Calculated properties

cation–anion codoped Pca2₁ HfO2 (Y on 3.12% of cation sites, F on 1.56% of anion sites), unstressed, a single quasi-random Hf31YO63F supercell, uniform P reversal in which polar and spacer layers trade places by r²SCAN+rVV10 (remark: not checked against measurements) -> energy difference between the reversed and initial states at fixed dopant positions 16.0 meV per formula unit, ferroelectric polarization Ps along c, half of the total reversal 2P_s 52.6 μC/cm2
polar orthorhombic (Pca21) Hf0.5Zr0.5O2 with Ta on 6.25% of the cation sites and N on 3.12% of the anion sites, stress-free, one quasi-random Hf15Zr15Ta2O62N2 cell, uniform polarization reversal with the polar and spacer layers swapping roles by LDA (remark: not checked against measurements) -> energy difference between the reversed and initial states at fixed dopant positions 17.3 meV per formula unit, ferroelectric polarization Ps along c, half of the total reversal 2P_s 57.2 μC/cm2
polar o-ZrO2 with 12.5% of the cations replaced by Sc and 3.12% of the O sites left vacant as compensation, zero pressure, single Zr28Sc4O62 SQS realization, uniform (no nucleation or domain walls) switching through the tetragonal phase by r²SCAN+rVV10 (remark: not checked against measurements; the polar phase is strongly distorted) -> energy difference between the reversed and initial states at fixed dopant positions 6.1 meV per formula unit, ferroelectric polarization Ps along c, half of the total reversal 2P_s 39.4 μC/cm2
polar o-HfO2 with 12.5% of the cations replaced by Fe and 3.12% of the O sites left vacant as compensation, unstressed, a single quasi-random Hf28Fe4O62 supercell, uniform P reversal in which polar and spacer layers trade places by LDA (remark: not checked against measurements; an electronic state is unsure) -> energy difference between the reversed and initial states at fixed dopant positions 46.4 meV per formula unit, ferroelectric polarization Ps along c, half of the total reversal 2P_s 48.5 μC/cm2
polar orthorhombic (Pca21) ZrO2 with Lu on 3.12% of the cation sites and Ta on 3.12% of the cation sites, stress-free, one quasi-random Zr30LuTaO64 cell, uniform polarization reversal with the polar and spacer layers swapping roles by PBEsol (remark: not checked against measurements) -> energy difference between the reversed and initial states at fixed dopant positions -0.1 meV per formula unit, ferroelectric polarization Ps along c, half of the total reversal 2P_s 54.3 μC/cm2
polar orthorhombic (Pca21) HfO2 with Si on 6.25% of the cation sites, (111)-oriented film at 0% epitaxial strain, biaxial, one Hf30Si2O64 special quasirandom structure, uniform switching in which polar layers become spacers and vice versa by r²SCAN+rVV10 (remark: not checked against measurements) -> energy difference between the reversed and initial states at fixed dopant positions 0.0 meV per formula unit, ferroelectric polarization Ps along c, half of the total reversal 2P_s 40.9 μC/cm2, projection of the spontaneous electric polarisation onto the film normal 23.9 μC/cm2
polar orthorhombic (Pca21) HfO2 with La on 3.12% of the cation sites and Nb on 3.12% of the cation sites, unstressed, a single quasi-random Hf30LaNbO64 supercell, uniform P reversal in which polar and spacer layers trade places by r²SCAN+rVV10 (remark: not checked against measurements) -> energy difference between the reversed and initial states at fixed dopant positions 0.6 meV per formula unit, ferroelectric polarization Ps along c, half of the total reversal 2P_s 53.4 μC/cm2
polar orthorhombic (Pca21) ZrO2 with Ge on 6.25% of the cation sites, (111) film with εxx = εyy = +2% in the film plane, one Zr30Ge2O64 SQS supercell, all polar units switched together via the tetragonal phase by r²SCAN+rVV10 (remark: not checked against measurements; the polar phase is strongly distorted; the tetragonal structure is distorted) -> energy difference between the reversed and initial states at fixed dopant positions 18.4 meV per formula unit, ferroelectric polarization Ps along c, half of the total reversal 2P_s 35.3 μC/cm2, projection of the spontaneous electric polarisation onto the film normal 20.1 μC/cm2
polar o-HfO2 with 6.25% of the cations replaced by Al and 1.56% of the O sites left vacant as compensation, (111)-oriented film at -1% epitaxial strain, biaxial, one Hf30Al2O63 special quasirandom structure, uniform switching in which polar layers become spacers and vice versa by LDA (remark: not checked against measurements) -> energy difference between the reversed and initial states at fixed dopant positions 20.2 meV per formula unit, ferroelectric polarization Ps along c, half of the total reversal 2P_s 47.4 μC/cm2
ferroelectric Pca21-phase ZrO2 with uncompensated V_O (6.25% of O sites), tetragonal-phase-mediated homogeneous ferroelectric switching, Zr32O60 supercell, zero external stress by r²SCAN+rVV10 (remark: not checked against measurements) -> energy difference between the reversed and initial states at fixed dopant positions 0.3 meV per formula unit, ferroelectric polarization Ps along c, half of the total reversal 2P_s 57.8 μC/cm2
polar o-ZrO2 with 3.12% of the cations replaced by Mg and 1.56% of the O sites left vacant as compensation, (001) film with εxx = εyy = +3% in the film plane, one Zr31MgO63 SQS supercell, all polar units switched together via the tetragonal phase by r²SCAN+rVV10 (remark: not checked against measurements; the tetragonal structure is no minimum here, so the path may pass by others) -> energy difference between the reversed and initial states at fixed dopant positions 7.9 meV per formula unit, ferroelectric polarization Ps along c, half of the total reversal 2P_s 36.6 μC/cm2
polar orthorhombic (Pca21) ZrO2 with Ga on 3.12% of the cation sites and Ta on 3.12% of the cation sites, unstressed, a single quasi-random Zr30GaTaO64 supercell, uniform P reversal in which polar and spacer layers trade places by LDA (remark: not checked against measurements) -> energy difference between the reversed and initial states at fixed dopant positions -1.1 meV per formula unit, ferroelectric polarization Ps along c, half of the total reversal 2P_s 54.3 μC/cm2
polar orthorhombic (Pca21) HfO2 with La on 6.25% of the cation sites and Ta on 6.25% of the cation sites, unstressed, a single quasi-random Hf28La2Ta2O64 supercell, uniform P reversal in which polar and spacer layers trade places by LDA (remark: not checked against measurements) -> energy difference between the reversed and initial states at fixed dopant positions -2.9 meV per formula unit, ferroelectric polarization Ps along c, half of the total reversal 2P_s 55.0 μC/cm2
polar o-ZrO2 with 3.12% of the cations replaced by Ba and 1.56% of the O sites left vacant as compensation, (001) film with εxx = εyy = +1% in the film plane, one Zr31BaO63 SQS supercell, all polar units switched together via the tetragonal phase by r2SCAN (remark: not checked against measurements; the tetragonal structure is no minimum here, so the path may pass by others) -> energy difference between the reversed and initial states at fixed dopant positions 38.3 meV per formula unit, ferroelectric polarization Ps along c, half of the total reversal 2P_s 40.6 μC/cm2
polar o-ZrO2 with 18.8% of the cations replaced by Fe and 4.69% of the O sites left vacant as compensation, zero pressure, single Zr26Fe6O61 SQS realization, uniform (no nucleation or domain walls) switching through the tetragonal phase by PBEsol (remark: not checked against measurements; includes an atom's hop to another site; an electronic state is unsure) -> energy difference between the reversed and initial states at fixed dopant positions -22.6 meV per formula unit, ferroelectric polarization Ps along c, half of the total reversal 2P_s 36.5 μC/cm2
polar o-Hf0.5Zr0.5O2 with 6.25% of the cations replaced by Sc and 1.56% of the O sites left vacant as compensation, (001) film with εxx = εyy = +1% in the film plane, one Hf15Zr15Sc2O63 SQS supercell, all polar units switched together via the tetragonal phase by PBEsol (remark: not checked against measurements) -> energy difference between the reversed and initial states at fixed dopant positions 5.9 meV per formula unit, ferroelectric polarization Ps along c, half of the total reversal 2P_s 47.6 μC/cm2
polar orthorhombic (Pca21) Hf0.5Zr0.5O2 with Te on 3.12% of the cation sites, stress-free, one quasi-random Zr16Hf15TeO64 cell, uniform polarization reversal with the polar and spacer layers swapping roles by r2SCAN (remark: not checked against measurements) -> energy difference between the reversed and initial states at fixed dopant positions 0.3 meV per formula unit, ferroelectric polarization Ps along c, half of the total reversal 2P_s 49.9 μC/cm2
polar o-Hf0.5Zr0.5O2 with 3.12% of the cations replaced by Ca and 1.56% of the O sites left vacant as compensation, (001)-oriented film at 0% epitaxial strain, biaxial, one Zr16Hf15CaO63 special quasirandom structure, uniform switching in which polar layers become spacers and vice versa by r2SCAN (remark: not checked against measurements) -> energy difference between the reversed and initial states at fixed dopant positions 16.1 meV per formula unit, ferroelectric polarization Ps along c, half of the total reversal 2P_s 47.7 μC/cm2
polar orthorhombic (Pca21) ZrO2 with Gd on 3.12% of the cation sites and Ta on 3.12% of the cation sites, unstressed, a single quasi-random Zr30GdTaO64 supercell, uniform P reversal in which polar and spacer layers trade places by LDA (remark: not checked against measurements) -> energy difference between the reversed and initial states at fixed dopant positions -0.1 meV per formula unit, ferroelectric polarization Ps along c, half of the total reversal 2P_s 56.1 μC/cm2
ferroelectric Pca21-phase Hf0.25Zr0.75O2 with uncompensated V_O (6.25% of O sites), zero pressure, single Zr24Hf8O60 SQS realization, uniform (no nucleation or domain walls) switching through the tetragonal phase by PBEsol (remark: not checked against measurements; an electronic state is unsure) -> energy difference between the reversed and initial states at fixed dopant positions 10.8 meV per formula unit, ferroelectric polarization Ps along c, half of the total reversal 2P_s 57.7 μC/cm2
cation–anion codoped Pca2₁ ZrO2 (Ta on 3.12% of cation sites, N on 1.56% of anion sites), unstressed, a single quasi-random Zr31TaO63N supercell, uniform P reversal in which polar and spacer layers trade places by LDA (remark: not checked against measurements) -> energy difference between the reversed and initial states at fixed dopant positions 6.6 meV per formula unit, ferroelectric polarization Ps along c, half of the total reversal 2P_s 57.0 μC/cm2
polar o-Hf0.5Zr0.5O2 with 3.12% of the cations replaced by Mg and 1.56% of the O sites left vacant as compensation, (001) film with εxx = εyy = +2% in the film plane, one Zr16Hf15MgO63 SQS supercell, all polar units switched together via the tetragonal phase by PBEsol (remark: not checked against measurements; the tetragonal structure is no minimum here, so the path may pass by others) -> energy difference between the reversed and initial states at fixed dopant positions 8.6 meV per formula unit, ferroelectric polarization Ps along c, half of the total reversal 2P_s 43.4 μC/cm2
polar orthorhombic (Pca21) Hf0.5Zr0.5O2 with Gd on 6.25% of the cation sites and Ta on 6.25% of the cation sites, unstressed, a single quasi-random Hf14Zr14Gd2Ta2O64 supercell, uniform P reversal in which polar and spacer layers trade places by r²SCAN+rVV10 (remark: not checked against measurements) -> energy difference between the reversed and initial states at fixed dopant positions -2.9 meV per formula unit, ferroelectric polarization Ps along c, half of the total reversal 2P_s 53.4 μC/cm2